DFT (r2SCAN) run on amorphous phase of In-Ga-Zn-O with 3:1:2 cation stoichiometry, O atom (bonded to 1 In, 1 Ga and 1 Zn; 2.86 Å from the defect) at an O vacancy holding one H (charge -1; as H on metal; the missing O was bonded to 1 In and 3 Zn; nearest metals Zn at 1.7 Å, Zn at 1.9 Å, In at 2.0 Å, Zn at 2.1 Å and Zn at 3.3 Å) (remark: such values missed their lab check; a learned potential made the glass; it may ionize in a larger cell; metals trap two of the electrons, and in HSE06 such forms are almost never as stable as charge +1) finished: quadrupole coupling C_Q of ¹⁷O = 5.55 MHz, field-gradient asymmetry η = 0.48
DFT (r2SCAN) run on oxygen interstitial near the interface between monoclinic ZrO2(001) and amorphous SiO2, 2.4 Å into the monoclinic ZrO2 from interface 1, bonded to 1 O at charge +2, bonded to 1 Si + 1 Zr at charge -2 (remark: one site in one model; shallow levels aren't counted; includes a wider rearrangement of the stack; the defect moves or rebonds away from this site; its depth differs with its charge) finished: stable charge with the Fermi level at the VBM of monoclinic ZrO2 = 2 e, stable charge with the Fermi level at the CBM of monoclinic ZrO2 = -2 e
G₀W₀@r²SCAN + r²SCAN relaxation energies run on ordered Sc0.125Al0.875N (No. 8), Ir_Al center, an ordered alloy, on the 2a site with 4 N neighbours at a mean 1.91 Å (remark: spin-orbit coupling matters here, and is left out; less sure for a partly filled d or f shell; the host's gap may be too narrow; not converged with the cell's size; not checked against measurements) finished: transition level above valence band (+2/+1) = 1.71 eV, transition level above valence band (+1/0) = 2.60 eV, transition level above valence band (0/-1) = 3.53 eV
rev-vdW-DF2//r²SCAN+rVV10 run on Cl-capped Ge(111) (Cl:Ge = 1:1 in the top layer) carrying 2.4 adsorbed O per nm², removal of one surface atom as GeO(g), 1.25 nm² cell (remark: not checked against measurements; a rebuilt layer, which a real surface needn't reach; an upper bound) finished: removal energy (at the easiest site found, with any ligands taken from the surface) = 1.75 eV
rev-vdW-DF2 run on clean Al(111) single-crystal surface, ordered monolayer of the thiol C11H24S (R-SH → RS* + ½ H2, R = undecyl), 4.84 molecules per nm², 1 per cell finished: number of gauche bonds in the tails = 0 per cell, mean number of bonds to the surface = 2 per molecule, mean bond length from the molecule's S to the surface's Al = 2.45 Å
DFT (r2SCAN) run on wurtzite aluminum nitride (No. 186), (V_Al–H_i) defect complex, charge -1, C1 but nearly Cs symmetry, local vibrational mode: the highest of 3, mainly a stretch of N-H finished: isotope shift of the harmonic wavenumber (D in place of the defect's H) = -883.1 cm-1, harmonic H/D wavenumber ratio (D in place of the defect's H) = 1.370, isotope shift of the harmonic wavenumber (¹⁵N in place of ¹⁴N at an N 1.03 Å from the defect's H) = -7.0 cm-1
DD-r²SCAN run on ZB gallium(III) arsenide, F_As center, net spin 1 μB at charge +1 and 0 μB at charge 0 (remark: one charge is never the lowest (negative U); it has rearranged away from the named sites; such values missed their lab check) finished: relaxation energy (charge 0, from the geometry of charge +1) = 0.82 eV
r²SCAN+rVV10 run on (110) surface of GaP, otherwise clean, reaction Ga(C2H5)2* → GaC2H5* + H* + C2H4(g) (β-hydride elimination; the group's β H atom goes to a surface Ga atom that is three or more bonds from its site) at two bonded surface atoms (Ga-H and P-Ga(C2H5)2), 1.25 nm² cell finished: H-Ga distance at the transition state (a bond that the reaction forms) = 1.96 Å, C-H distance at the transition state (a bond that the reaction breaks) = 1.66 Å, Ga-C distance at the transition state (a bond that the reaction breaks, shorter of two) = 2.10 Å, Ga-C distance at the transition state (a bond that the reaction breaks, longer of two) = 2.38 Å, lower bound on the transition state's imaginary frequency = 687 cm-1
HSE06 on r²SCAN geometries run on a-InGaO (In:Ga = 1:2), O atom (bonded to 3 Ga; 3.95 Å from the defect) at interstitial H (charge -1; as H on metal; nearest metals In at 1.8 Å, Ga at 1.9 Å, Ga at 2.6 Å, In at 2.7 Å and Ga at 3.2 Å) (remark: such values missed their lab check; a learned potential made the glass; usually not the lowest form at this charge) finished: quadrupole coupling C_Q of ¹⁷O = 6.28 MHz
LAK on r²SCAN geometries run on amorphous phase of In-Ga-Zn-O with 2:2:1 cation stoichiometry, hydroxyl's H at interstitial H (charge -1; with two electrons trapped on metals) (remark: such values missed their lab check, which had only other elements; a learned potential made the glass; some sites may ionize in a larger cell; some sites aren't minima in HSE06; some sites include a lasting rearrangement of the glass; most sites are probably less stable than at charge +1) finished: size of the quadrupole coupling C_Q of ²H (mean over 33 sites) = 0.236 MHz, size of the quadrupole coupling C_Q of ²H (lowest of 33 sites) = 0.110 MHz, size of the quadrupole coupling C_Q of ²H (highest of 33 sites) = 0.311 MHz, scatter (1σ) of the size of the quadrupole coupling C_Q of ²H (over 33 sites) = 0.044 MHz, size of the quadrupole coupling C_Q of ²H (mean over the 5 sites where its O is bonded to 2 In) = 0.252 MHz
HSE06 on r²SCAN geometries run on a-GaZnO (Ga:Zn = 2:1), O atom (bonded to 2 Ga and 1 Zn; 3.81 Å from the defect) at interstitial H (charge +1; as a hydroxyl; nearest metals Ga at 2.3 Å, Zn at 2.4 Å, Ga at 2.5 Å, Ga at 2.5 Å and Zn at 2.6 Å) (remark: such values missed their lab check; a learned potential made the glass) finished: quadrupole coupling C_Q of ¹⁷O = 5.46 MHz
r²SCAN + Kubo-Greenwood on PBEsol geometries run on rhodium metal (No. 225), randomly distributed substitutional Br on Rh sites, 2.9 per 100 lattice sites, atoms at rest, averaged over directions finished: residual resistivity = 11.9 μΩ cm, residual resistivity per defect concentration = 4.1 μΩ cm per % of sites
r²SCAN on HSE06 geometries run on wurtzite zinc(II) oxide (No. 186), (Cu_Zn–S_O) defect complex, charge +2, spin 1/2, about C1 symmetry, nucleus: Zn with 4 O at 1.91 to 2.03 Å and 1 Cu at 2.59 Å, 2.59 Å from the atom with the most spin (remark: the isotropic part lacks core polarization) finished: isotropic ⁶⁷Zn hyperfine coupling a = -7.12 MHz, axial ⁶⁷Zn hyperfine coupling b (A∥ = a + 2b) = 1.03 MHz
HSE06//r²SCAN+rVV10 run on initially bare monoclinic WO3(001), after replacing 0.9 O per nm² by 2 Br each, reaction O(surface) + Br2(g) → 2 Br(surface) + 1/2 O2(g), 1.08 nm² cell (remark: not checked against measurements) finished: mean reaction energy (from zero up to this coverage) = 1.57 eV
optB86b-vdW on r²SCAN geometries run on NbSi2 (P6222), dissolved Sn, rich limits set by the pure elements or spontaneous vacancies, ignoring other compounds (remark: not checked against measurements) finished: equilibrium activation energy of diffusion as an interstitial, from its most stable site (Nb-rich) = 5.88 eV, equilibrium activation energy of diffusion as an interstitial, from its most stable site (Si-rich) = 5.08 eV
rev-vdW-DF2//r²SCAN+rVV10 run on hydroxylated α-Al2O3(0001), with 15.3 bridging OH per nm², reaction O-AlEt2* + O3 → O-AlEt(CH2CH2-OOOH)* (oxidant's insertion; following O-H* + AlEt3 → O-AlEt2* + C2H6; the grafted Al is bonded to one O and one OH of the surface), 1.37 nm² cell (remark: not checked against measurements; a barrierless path may exist; a lower path may exist; its electronic state is in doubt; one determinant describes ozone poorly) finished: activation barrier (from the adsorbed state) = 0.26 eV